Relaxed structures from a DFT study of these cases:
- a Ga dangling bond (backed by three N) with added Cl near the interface of SiO2 on the polar faces of Al0.25Ga0.75N
- a Ga dangling bond (backed by three N) near the interface of SiO2 on the polar faces of Al0.25Ga0.75N

They can include metastable forms and reference structures, such as a clean host or a free molecule. Learned potentials proposed many of the starting structures, and made any amorphous part.

A periodic cell (Al20ClGa59H5N75O73Si33, charge +1, net moment 1 μB), relaxed in r2SCAN:
266
Lattice="11.4786 0 0 -0.4415 11.4701 0 0.8757 -0.6175 24.9292" pbc="T T T"
N 2.287 8.824 0.444
N 8.477 7.167 0.494
N 4.611 11.047 0.579
N 9.389 4.143 0.678
N 6.23 4.883 0.744
N 3.289 5.702 0.71
N 0.148 6.43 0.693
N 5.409 7.919 0.675
N 1.022 3.377 0.845
N 10.733 9.542 0.844
N 7.765 10.314 0.837
N 1.861 0.395 0.876
N 10.359 1.119 0.928
N 7.208 1.89 0.864
N 4.118 2.679 0.949
Ga 10.277 7.691 1.228
Ga 4.082 9.283 1.21
Ga 6.776 0.07 1.348
Ga 3.73 0.828 1.302
Ga 11.142 4.683 1.328
Ga 8.021 5.394 1.254
Ga 1.908 7.013 1.258
Ga 7.203 8.504 1.305
Al 1.032 10.043 1.276
Ga 8.998 2.377 1.4
Ga 2.774 3.959 1.42
Al 5.009 6.164 1.375
Al 9.468 10.838 1.427
Al 0.578 1.641 1.458
Ga 5.896 3.156 1.497
N 8.02 5.427 3.242
N 1.964 6.983 3.249
N 10.26 7.693 3.208
N 4.099 9.202 3.215
N 1.09 9.953 3.194
N 6.761 0.066 3.298
N 3.719 0.832 3.278
N 0.614 1.624 3.321
N 8.956 2.384 3.346
N 11.157 4.666 3.276
N 4.997 6.197 3.279
N 7.146 8.464 3.255
N 9.428 10.772 3.301
N 5.896 3.185 3.411
N 2.8 3.974 3.355
Ga 10.765 9.475 3.845
Ga 1.942 0.301 3.856
Ga 10.307 1.1 3.914
Ga 4.11 2.628 3.943
Ga 1.023 3.417 3.936
Ga 9.379 4.188 3.914
Al 6.307 4.952 3.924
Al 3.255 5.721 3.906
Ga 0.153 6.456 3.862
Ga 8.498 7.2 3.887
Al 5.415 7.966 3.867
Al 2.376 8.73 3.869
Ga 7.647 10.251 3.911
Ga 4.563 10.995 3.913
Ga 7.193 1.848 3.965
N 1.934 0.301 5.8
N 10.3 1.084 5.85
N 6.314 4.94 5.827
N 3.23 5.715 5.817
N 0.177 6.417 5.841
N 8.502 7.215 5.845
N 5.41 7.995 5.787
N 2.405 8.694 5.796
N 10.755 9.477 5.793
N 7.172 1.803 5.906
N 4.104 2.616 5.891
N 0.991 3.421 5.871
N 9.427 4.188 5.864
N 7.607 10.28 5.873
N 4.591 10.973 5.883
Ga 0.61 1.588 6.421
Ga 8.962 2.372 6.437
Al 11.168 4.663 6.439
Al 1.92 6.942 6.405
Ga 10.287 7.703 6.432
Ga 1.048 9.984 6.407
Ga 9.415 10.749 6.432
Al 6.752 0.05 6.496
Ga 3.692 0.8 6.47
Ga 5.887 3.153 6.496
Ga 2.776 3.92 6.463
Ga 8.069 5.433 6.518
Ga 5.005 6.218 6.505
Ga 7.168 8.483 6.506
Al 4.136 9.224 6.454
N 11.162 4.62 8.33
N 1.925 6.899 8.314
N 6.749 0.058 8.404
N 3.661 0.833 8.427
N 0.65 1.535 8.351
N 8.955 2.36 8.355
N 2.807 3.865 8.429
N 10.257 7.711 8.379
N 4.178 9.196 8.375
N 1.059 10.019 8.354
N 9.43 10.738 8.374
N 5.858 3.185 8.461
N 8.024 5.41 8.48
N 5.055 6.213 8.521
N 7.132 8.461 8.487
Ga 10.318 1.091 8.913
Al 4.124 2.599 8.948
Ga 0.107 6.416 8.917
Ga 2.377 8.706 8.889
Al 1.924 0.291 8.981
Ga 7.206 1.858 9.036
Ga 0.991 3.324 8.996
Ga 9.397 4.124 9.028
Ga 3.272 5.65 9.014
Ga 10.775 9.477 9.004
Al 6.315 4.911 9.15
Ga 8.503 7.208 9.109
Ga 7.666 10.262 9.051
Ga 4.543 11.006 9.07
Al 5.422 7.981 9.173
N 10.336 1.168 10.788
N 4.102 2.622 10.814
N 0.133 6.434 10.841
N 2.372 8.589 10.815
N 1.903 0.239 10.866
N 7.265 1.859 10.978
N 0.959 3.237 10.973
N 9.421 4.056 10.956
N 10.823 9.482 10.971
N 7.751 10.299 10.996
N 6.321 4.896 11.116
N 3.196 5.637 11.095
N 8.513 7.223 11.062
N 4.492 10.994 11.077
Al 1.852 6.883 11.198
N 5.351 8.05 11.168
Ga 2.725 3.787 11.365
Ga 11.187 4.631 11.513
Ga 1.153 9.933 11.505
Ga 9.576 10.861 11.466
Ga 6.773 0.087 11.608
Ga 3.635 0.904 11.562
Al 0.568 1.384 11.644
Al 9.028 2.295 11.571
Ga 5.857 3.044 11.617
Ga 8.159 5.38 11.689
Ga 10.316 7.707 11.698
Al 3.916 9.275 11.671
Ga 5.007 6.192 11.846
Ga 7.228 8.546 11.763
O 11.208 0.199 12.941
O 5.298 2.123 13.123
O 2.596 9.598 13.07
O 11.504 5.131 13.234
H 10.537 7.862 13.218
Cl 2.254 1.787 13.309
O 9.29 1.928 13.253
O 6.881 -0.155 13.37
O 8.823 5.303 13.37
O 7.462 8.889 13.547
O 5.025 6.054 13.667
Si 10.143 0.828 14.073
Si 10.212 5.255 14.191
Si 7.33 10.332 14.28
O 8.808 11.013 14.517
Si 5.39 2.475 14.7
Si 2.965 9.408 14.693
O 6.601 3.564 14.79
O 3.701 7.983 14.766
O 3.984 10.627 14.881
Si 4.288 6.494 15.04
O 3.958 3.089 15.138
O 10.264 3.982 15.177
O 10.252 6.562 15.181
O 10.986 1.484 15.287
O 3.005 5.499 15.296
O 5.731 1.237 15.686
O 1.313 3.402 15.683
O 6.502 10.291 15.678
O 1.8 9.454 15.8
Si 5.566 -0.356 15.919
Si 11.248 2.964 15.932
Si 2.821 3.978 15.855
O 7.926 5.623 15.934
Si 7.301 4.121 16.129
Si 9.097 6.714 16.301
O 5.208 6.559 16.402
O 8.699 8.293 16.455
O 8.304 3.005 16.723
O 10.921 9.738 16.674
O 6.115 4.27 17.233
Si 0.952 9.429 17.19
Si 9.464 9.444 17.323
O 3.121 3.926 17.417
O 4.573 10.739 17.384
O 10.784 2.967 17.499
O 8.571 10.776 17.565
Si 5.735 5.759 17.745
O 9.629 6.274 17.766
Si 9.24 2.946 18.05
O 1.05 7.99 17.967
O 1.451 10.585 18.239
O 7.075 6.287 18.535
Si 3.219 4.704 18.808
O 4.534 5.659 18.82
O 9.821 8.934 18.827
Si 5.309 -0.332 18.921
Si 8.455 0.069 18.905
O 8.976 1.591 18.87
Si 8.596 5.795 18.928
O 6.868 0.019 19.018
O 8.805 4.184 19.016
O 1.916 5.638 18.988
O 4.495 1.038 19.217
Si 1.429 7.141 19.314
Si 1.649 -0.323 19.759
O 3.352 3.515 19.88
O 4.457 9.863 19.854
O 2.049 1.234 19.967
O 2.667 7.899 20.02
Si 3.514 1.936 20.145
O 11.144 10.898 20.142
Si 9.908 9.861 20.162
O 8.588 10.78 20.224
O 9.018 6.469 20.325
O 11.66 6.948 20.347
Si 3.271 9.205 20.746
O 2.108 10.33 20.833
Si 10.252 7.162 21.102
O 10.037 8.754 21.317
O 4.207 1.925 21.607
O 5.838 -0.188 22.065
O 3.644 8.754 22.274
Si 5.193 1.175 22.609
O 10.159 6.5 22.615
O 6.139 8.636 23.143
O 5.362 4.201 23.206
O 1.587 7.284 23.21
O 11.486 4.25 23.274
O 2.753 4.676 23.338
O 10.183 1.899 23.38
O 6.385 1.97 23.384
O 8.787 4.105 23.362
O 7.402 6.246 23.39
O 1.548 0.874 23.502
O 4.677 6.602 23.518
Ga 6.002 10.373 23.516
O 8.188 -0.561 23.561
O 8.709 8.328 23.564
Si 2.688 8.38 23.554
O 10.326 10.342 23.621
O 4.138 0.554 23.747
Ga 7.03 3.761 23.729
Ga 1.187 5.556 23.663
Si 8.96 6.747 23.684
O 1.931 9.834 23.703
Si 10.207 3.447 23.787
Si 4.197 5.07 23.838
Si 6.148 7.233 23.824
Ga 11.276 0.584 23.874
Si 2.69 -0.088 24.047
Si 8.849 9.855 23.994
H 1.927 2.745 24.748
H 8.056 1.242 24.768
H 11.557 9.019 24.752
H 5.1 2.111 24.867

A periodic cell (Al20ClGa59H5N75O73Si33, charge +2), relaxed in r2SCAN:
266
Lattice="11.4786 0 0 -0.4415 11.4701 0 0.8757 -0.6175 24.9292" pbc="T T T"
N 2.292 8.816 0.444
N 8.482 7.16 0.493
N 4.615 11.04 0.581
N 9.393 4.136 0.683
N 6.235 4.878 0.747
N 3.294 5.696 0.712
N 0.152 6.423 0.693
N 5.412 7.913 0.674
N 1.027 3.372 0.847
N 10.738 9.533 0.846
N 7.767 10.306 0.841
N 1.867 0.39 0.878
N 10.363 1.111 0.932
N 7.212 1.884 0.867
N 4.122 2.672 0.949
Ga 10.28 7.684 1.224
Ga 4.086 9.276 1.208
Ga 6.78 0.062 1.346
Ga 3.736 0.821 1.301
Ga 11.148 4.677 1.326
Ga 8.026 5.389 1.253
Ga 1.912 7.008 1.256
Ga 7.206 8.495 1.301
Al 1.037 10.036 1.271
Ga 9.003 2.37 1.398
Ga 2.779 3.954 1.419
Al 5.013 6.16 1.375
Al 9.472 10.828 1.423
Al 0.584 1.635 1.455
Ga 5.9 3.15 1.495
N 8.024 5.42 3.245
N 1.967 6.978 3.25
N 10.263 7.687 3.209
N 4.102 9.197 3.217
N 1.093 9.948 3.194
N 6.764 0.06 3.302
N 3.722 0.826 3.28
N 0.616 1.618 3.323
N 8.959 2.377 3.349
N 11.161 4.661 3.279
N 5.001 6.191 3.281
N 7.149 8.457 3.256
N 9.431 10.765 3.303
N 5.899 3.178 3.413
N 2.804 3.968 3.357
Ga 10.771 9.467 3.841
Ga 1.946 0.292 3.853
Ga 10.312 1.091 3.912
Ga 4.113 2.622 3.943
Ga 1.028 3.411 3.934
Ga 9.382 4.181 3.912
Al 6.309 4.947 3.924
Al 3.258 5.716 3.905
Ga 0.159 6.452 3.859
Ga 8.502 7.194 3.886
Al 5.417 7.96 3.868
Al 2.38 8.725 3.868
Ga 7.65 10.242 3.909
Ga 4.565 10.987 3.913
Ga 7.195 1.84 3.964
N 1.935 0.3 5.801
N 6.314 4.937 5.829
N 3.231 5.713 5.818
N 0.178 6.416 5.841
N 8.504 7.212 5.848
N 5.411 7.992 5.79
N 2.406 8.693 5.799
N 10.756 9.476 5.795
N 10.302 1.08 5.852
N 7.173 1.8 5.909
N 4.106 2.613 5.892
N 0.993 3.418 5.872
N 9.428 4.184 5.867
N 7.61 10.275 5.875
N 4.591 10.97 5.885
Ga 0.613 1.586 6.42
Ga 8.962 2.368 6.437
Al 11.171 4.663 6.437
Al 1.922 6.941 6.406
Ga 10.289 7.7 6.43
Ga 1.051 9.982 6.408
Ga 9.415 10.744 6.431
Al 6.751 0.045 6.496
Ga 3.694 0.798 6.471
Ga 5.887 3.151 6.497
Ga 2.779 3.919 6.462
Ga 8.068 5.43 6.516
Ga 5.004 6.215 6.507
Ga 7.166 8.478 6.506
Al 4.136 9.222 6.456
N 11.161 4.623 8.329
N 1.925 6.899 8.317
N 6.751 0.056 8.407
N 3.662 0.832 8.429
N 0.65 1.535 8.352
N 8.955 2.358 8.358
N 2.808 3.866 8.428
N 10.257 7.715 8.382
N 4.178 9.195 8.379
N 1.06 10.02 8.358
N 9.431 10.738 8.376
N 5.859 3.183 8.462
N 8.023 5.411 8.48
N 5.053 6.212 8.525
N 7.132 8.461 8.49
Ga 10.322 1.087 8.914
Ga 0.111 6.417 8.915
Ga 2.378 8.705 8.896
Al 1.927 0.292 8.987
Ga 7.203 1.856 9.039
Al 4.123 2.599 8.951
Ga 0.994 3.326 8.994
Ga 9.399 4.126 9.026
Ga 3.271 5.648 9.022
Ga 10.781 9.478 9.009
Ga 8.504 7.206 9.107
Ga 7.668 10.261 9.055
Ga 4.541 11.005 9.073
Al 6.313 4.909 9.152
Al 5.419 7.98 9.179
N 10.332 1.176 10.79
N 4.099 2.628 10.816
N 0.124 6.446 10.842
N 2.37 8.592 10.822
N 1.904 0.247 10.873
N 7.262 1.86 10.98
N 0.953 3.247 10.964
N 9.419 4.06 10.953
N 10.826 9.491 10.98
N 7.753 10.303 10.999
N 6.318 4.896 11.118
N 3.19 5.636 11.102
N 8.508 7.23 11.062
N 4.491 10.996 11.08
Al 1.849 6.887 11.208
N 5.35 8.052 11.174
Ga 2.72 3.785 11.384
Ga 11.183 4.635 11.511
Ga 1.161 9.943 11.528
Ga 9.573 10.865 11.481
Ga 6.767 0.09 11.613
Ga 3.639 0.912 11.57
Al 0.569 1.396 11.645
Al 9.021 2.301 11.577
Ga 5.85 3.045 11.625
Ga 8.148 5.381 11.69
Ga 10.309 7.713 11.691
Al 3.913 9.28 11.679
Ga 7.22 8.548 11.77
Ga 5.001 6.192 11.855
O 11.203 0.211 12.937
O 5.288 2.108 13.122
O 2.574 9.629 13.067
O 11.508 5.141 13.228
H 10.504 7.883 13.222
Cl 2.238 1.837 13.299
O 9.286 1.937 13.255
O 6.884 -0.155 13.371
O 8.83 5.3 13.361
O 7.469 8.899 13.547
O 5.034 6.052 13.671
Si 10.141 0.841 14.079
Si 10.217 5.26 14.189
Si 7.333 10.339 14.291
O 8.811 11.022 14.517
Si 5.385 2.471 14.701
O 3.68 7.979 14.719
Si 2.955 9.414 14.69
O 6.6 3.559 14.775
O 3.993 10.618 14.871
Si 4.281 6.501 15.036
O 3.955 3.092 15.132
O 10.272 3.995 15.179
O 10.248 6.577 15.165
O 10.989 1.496 15.285
O 3.004 5.501 15.292
O 5.725 1.234 15.687
O 1.314 3.41 15.691
O 6.503 10.295 15.683
O 1.802 9.46 15.805
Si 5.561 -0.358 15.923
Si 11.251 2.973 15.941
Si 2.824 3.983 15.86
O 7.922 5.635 15.907
Si 7.295 4.132 16.113
Si 9.087 6.726 16.29
O 5.194 6.587 16.399
O 8.698 8.306 16.443
O 8.3 3.022 16.713
O 10.922 9.742 16.671
O 6.104 4.291 17.207
Si 0.951 9.432 17.194
Si 9.465 9.453 17.32
O 3.13 3.929 17.419
O 4.56 10.736 17.383
O 10.776 2.976 17.501
O 8.573 10.785 17.558
Si 5.727 5.776 17.736
O 9.622 6.279 17.751
Si 9.229 2.956 18.046
O 1.049 7.992 17.964
O 1.447 10.587 18.245
O 7.073 6.301 18.518
Si 3.221 4.709 18.811
O 4.535 5.668 18.818
O 9.818 8.94 18.823
Si 5.302 -0.327 18.918
Si 8.45 0.076 18.899
O 8.963 1.6 18.862
Si 8.59 5.804 18.919
O 6.862 0.02 19.006
O 8.794 4.194 19.01
O 1.916 5.641 18.987
O 4.491 1.045 19.211
Si 1.429 7.143 19.312
Si 1.644 -0.32 19.765
O 3.353 3.52 19.884
O 4.452 9.874 19.861
O 2.046 1.237 19.971
O 2.666 7.903 20.019
Si 3.51 1.94 20.141
O 11.139 10.902 20.148
Si 9.901 9.866 20.16
O 8.582 10.786 20.218
O 9.014 6.478 20.314
O 11.658 6.955 20.345
Si 3.266 9.208 20.746
O 2.101 10.332 20.84
Si 10.249 7.167 21.095
O 10.027 8.759 21.316
O 4.204 1.92 21.605
O 5.859 -0.182 22.063
O 3.644 8.757 22.276
Si 5.192 1.173 22.604
O 10.159 6.497 22.608
O 6.138 8.631 23.145
O 5.365 4.193 23.206
O 1.591 7.276 23.211
O 11.491 4.241 23.279
O 2.755 4.664 23.343
O 10.18 1.89 23.391
O 6.38 1.973 23.384
O 8.795 4.103 23.366
O 7.404 6.235 23.39
O 1.553 0.871 23.509
O 4.682 6.591 23.515
Ga 6.005 10.367 23.515
O 8.191 -0.566 23.568
O 8.705 8.319 23.568
Si 2.69 8.375 23.552
O 10.33 10.332 23.633
O 4.145 0.538 23.742
Ga 7.039 3.768 23.727
Ga 1.191 5.549 23.658
Si 8.964 6.738 23.679
O 1.927 9.825 23.712
Si 10.212 3.439 23.79
Si 4.198 5.062 23.84
Si 6.151 7.226 23.822
Ga 11.281 0.575 23.868
Si 2.694 -0.097 24.046
Si 8.851 9.845 23.996
H 8.064 1.234 24.77
H 1.931 2.74 24.75
H 11.562 9.01 24.754
H 5.105 2.104 24.867

A periodic cell (Al20ClGa59H5N75O73Si33, charge -1, net moment 1 μB), relaxed in r2SCAN:
266
Lattice="11.4786 0 0 -0.4415 11.4701 0 0.8757 -0.6175 24.9292" pbc="T T T"
N 2.264 8.852 0.426
N 8.457 7.199 0.488
N 9.363 4.171 0.649
N 4.592 11.065 0.552
N 6.208 4.907 0.715
N 3.267 5.731 0.681
N 0.123 6.457 0.667
N 5.393 7.944 0.652
N 7.183 1.916 0.835
N 0.999 3.405 0.816
N 10.713 9.57 0.817
N 7.747 10.338 0.806
N 1.83 0.417 0.858
N 10.337 1.148 0.901
N 4.095 2.711 0.928
Ga 7.993 5.42 1.236
Ga 1.886 7.037 1.237
Ga 10.257 7.72 1.215
Ga 4.063 9.307 1.194
Ga 6.754 0.096 1.323
Ga 3.71 0.856 1.271
Ga 11.117 4.709 1.305
Ga 7.18 8.533 1.293
Al 1.009 10.069 1.265
Al 0.555 1.67 1.438
Ga 8.97 2.405 1.373
Ga 2.751 3.99 1.397
Al 4.987 6.187 1.352
Al 9.447 10.866 1.404
Ga 5.873 3.183 1.477
N 3.694 0.862 3.244
N 11.128 4.7 3.246
N 7.988 5.458 3.215
N 1.939 7.014 3.219
N 10.233 7.726 3.185
N 7.117 8.495 3.231
N 4.072 9.229 3.19
N 1.062 9.982 3.172
N 6.735 0.098 3.266
N 0.588 1.658 3.295
N 8.926 2.418 3.31
N 2.773 4.008 3.326
N 4.971 6.226 3.251
N 9.402 10.802 3.271
N 5.869 3.218 3.384
Ga 1.918 0.334 3.836
Ga 0.128 6.489 3.843
Ga 10.738 9.509 3.833
Ga 10.277 1.135 3.887
Ga 7.163 1.882 3.945
Ga 4.083 2.659 3.922
Ga 0.997 3.454 3.916
Ga 9.348 4.221 3.892
Al 6.277 4.982 3.912
Al 3.228 5.752 3.888
Ga 8.47 7.23 3.87
Al 5.387 7.993 3.852
Al 2.347 8.76 3.852
Ga 7.617 10.284 3.891
Ga 4.535 11.027 3.893
N 1.906 0.337 5.769
N 10.263 1.125 5.808
N 0.96 3.465 5.841
N 9.392 4.228 5.828
N 6.278 4.971 5.806
N 3.198 5.751 5.788
N 0.151 6.457 5.807
N 8.47 7.246 5.816
N 5.379 8.021 5.76
N 2.371 8.728 5.769
N 10.724 9.514 5.772
N 7.573 10.312 5.836
N 4.56 11.003 5.85
N 7.137 1.84 5.874
N 4.073 2.648 5.857
Ga 0.574 1.627 6.385
Ga 8.926 2.413 6.418
Al 11.131 4.709 6.413
Al 1.893 6.975 6.397
Ga 10.254 7.734 6.413
Al 4.105 9.251 6.434
Ga 1.02 10.023 6.398
Ga 9.376 10.794 6.404
Al 6.721 0.086 6.472
Ga 3.665 0.836 6.457
Ga 5.848 3.184 6.498
Ga 2.753 3.955 6.453
Ga 8.031 5.467 6.509
Ga 4.968 6.246 6.507
Ga 7.136 8.516 6.492
N 0.607 1.586 8.296
N 8.916 2.409 8.322
N 11.111 4.687 8.286
N 1.898 6.936 8.298
N 10.218 7.741 8.345
N 4.144 9.21 8.334
N 1.024 10.068 8.344
N 9.382 10.791 8.327
N 6.721 0.099 8.359
N 3.635 0.863 8.396
N 2.785 3.899 8.399
N 5.814 3.215 8.454
N 7.978 5.445 8.46
N 5.011 6.235 8.507
N 7.101 8.493 8.455
Ga 10.278 1.144 8.887
Ga 0.951 3.388 8.932
Ga 0.082 6.467 8.916
Ga 2.351 8.742 8.88
Ga 10.704 9.519 8.943
Al 1.891 0.371 8.953
Ga 7.172 1.889 9.025
Al 4.08 2.62 8.986
Ga 9.358 4.167 9.015
Ga 7.623 10.3 9.028
Ga 3.229 5.672 9.054
Ga 8.464 7.237 9.105
Ga 4.522 11.021 9.053
Al 6.274 4.942 9.156
Al 5.394 8.004 9.157
N 1.824 0.352 10.829
N 10.274 1.216 10.755
N 4.049 2.612 10.84
N 0.885 3.32 10.838
N 11.596 6.497 10.832
N 2.32 8.678 10.82
N 9.373 4.106 10.937
N 10.73 9.514 10.89
N 7.228 1.888 10.959
N 8.489 7.237 11.049
N 7.725 10.324 10.96
N 4.528 10.936 10.995
N 6.284 4.928 11.118
N 3.143 5.662 11.127
N 5.347 8.03 11.122
Al 1.826 6.953 11.266
Ga 1.034 10.031 11.255
Ga 2.648 3.757 11.443
Ga 9.534 10.919 11.425
Ga 11.15 4.683 11.467
Ga 6.749 0.095 11.57
Al 0.501 1.495 11.589
Al 8.986 2.344 11.55
Ga 5.805 3.066 11.59
Ga 3.652 0.823 11.72
Ga 8.133 5.412 11.702
Ga 10.281 7.752 11.688
Ga 7.213 8.575 11.727
Al 3.948 9.246 11.692
Ga 4.972 6.214 11.861
O 11.206 0.255 12.9
O 9.3 1.994 13.236
O 5.352 2.246 13.164
O 11.449 5.155 13.205
H 10.527 7.914 13.195
O 3.023 9.076 13.222
O 6.866 -0.106 13.344
Cl 1.897 2.384 13.276
O 8.77 5.3 13.404
O 7.474 8.92 13.509
O 4.994 6.203 13.705
Si 10.153 0.875 14.036
Si 10.177 5.249 14.187
Si 7.328 10.368 14.219
O 8.805 11.064 14.476
Si 5.394 2.487 14.742
Si 3.145 9.254 14.834
O 6.55 3.616 14.956
O 3.957 10.632 14.992
O 3.921 2.996 15.183
O 10.296 3.99 15.2
Si 4.397 6.45 15.186
O 10.246 6.543 15.203
O 11.006 1.5 15.272
O 3.085 5.467 15.366
O 3.928 7.976 15.396
O 6.536 10.3 15.643
O 5.776 1.238 15.701
O 1.8 9.366 15.758
Si 5.61 -0.351 15.933
O 1.333 3.447 15.853
Si 2.866 3.955 15.923
Si 11.27 2.965 15.952
O 8.003 5.517 16.086
Si 7.352 4.028 16.276
Si 9.146 6.653 16.368
O 5.385 6.278 16.487
O 8.703 8.222 16.531
O 10.928 9.687 16.698
O 8.377 2.878 16.764
Si 0.982 9.385 17.154
Si 9.478 9.385 17.361
O 4.698 10.754 17.432
O 10.838 2.915 17.53
O 3.28 3.901 17.465
O 6.288 4.112 17.51
O 8.582 10.715 17.628
O 9.727 6.244 17.832
Si 5.854 5.622 17.901
O 1.076 7.975 17.995
Si 9.312 2.869 18.095
O 1.491 10.564 18.186
O 7.172 6.232 18.668
O 9.079 1.528 18.949
Si 3.289 4.68 18.854
O 9.851 8.875 18.863
Si 5.376 -0.327 18.969
Si 8.509 0.024 18.977
O 1.988 5.627 18.958
O 4.627 5.6 18.955
Si 8.705 5.738 18.989
O 6.927 0.039 19.136
O 8.9 4.125 19.052
O 4.539 1.033 19.259
Si 1.496 7.119 19.317
Si 1.686 -0.353 19.705
O 2.076 1.201 19.941
O 3.327 3.494 19.932
O 4.507 9.847 19.865
O 2.743 7.868 20.015
O 11.18 10.88 20.092
Si 3.528 1.916 20.167
Si 9.972 9.815 20.178
O 8.639 10.71 20.287
O 9.134 6.402 20.391
O 11.761 6.891 20.391
Si 3.314 9.191 20.739
O 2.128 10.293 20.785
Si 10.358 7.129 21.145
O 10.17 8.726 21.338
O 4.194 1.927 21.637
O 5.783 -0.2 22.059
O 3.65 8.761 22.28
Si 5.201 1.176 22.624
O 10.218 6.511 22.677
O 6.162 8.651 23.114
O 5.345 4.228 23.181
O 1.569 7.314 23.195
O 10.167 1.919 23.35
O 8.762 4.112 23.331
O 11.483 4.247 23.253
O 2.738 4.724 23.305
O 6.395 1.963 23.392
O 7.413 6.279 23.372
O 8.175 -0.54 23.532
O 1.537 0.898 23.473
O 4.671 6.635 23.502
Si 2.673 8.406 23.545
O 8.731 8.357 23.521
Ga 5.99 10.384 23.489
Ga 1.162 5.581 23.643
O 10.313 10.376 23.59
Ga 7.001 3.746 23.705
Si 8.965 6.779 23.682
O 1.919 9.863 23.668
O 4.127 0.581 23.768
Si 10.185 3.467 23.761
Si 4.189 5.1 23.807
Si 6.147 7.252 23.802
Ga 11.265 0.613 23.854
Si 2.675 -0.063 24.031
Si 8.838 9.883 23.967
H 8.015 1.271 24.739
H 1.903 2.773 24.72
H 11.541 9.043 24.725
H 5.084 2.148 24.847
